Formula & Symmetry & System & Method & Remark & Substitution energy [eV] \\
\hline
Nb$_{6}$WPd & I4/mmm, tetragonal & zirconium at the niobium position (next to 12 Nb, 1 Pd and 1 W), 1 out of 24 & PET-MAD-S 1.6 (machine-learned potential) & - & 0.37 \\
Ta$_{2}$As$_{3}$P & C2/m, monoclinic & antimony at the arsenic position (8-fold site), 1 out of 18 & r2SCAN+SOC & doubtful: it includes the strain energy of another functional's geometry & 0.96 \\
BaCu2InS4 & I-42m & Al substituting for In, 1 in 4 & r²SCAN & - & -1.35 \\
La$_{3}$Co$_{3}$Sb & P6$_{3}$/m, hexagonal & lead at the antimony position, 1 out of 4 & PET-OMat-S (machine-learned potential) & - & 1.25 \\
TaPd$_{6}$Te & P4/mmm, tetragonal & copper at the palladium position (next to 8 Pd and 4 Ta), 1 out of 24 & r²SCAN & - & 0.37 \\
rocksaline MgMoN$_{2}$ & - & arsenic at the magnesium position, 1 out of 8 & GGA-PBEsol & - & 6.04 \\
stannite copper cadmium tin selenide & - & manganese at the tin position, 1 out of 4 & PET-OMat-S (machine-learned potential) & - & 0.28 \\
GdIrIn & P31m, trigonal & palladium at the iridium position (next to 6 Gd and 3 In), 1 out of 9 & GGA-PBEsol & - & -0.50 \\